With r2SCAN+U, we obtain for HoFe3(BO3)4 (space group R32) a volume of 9.9 Å³/atom.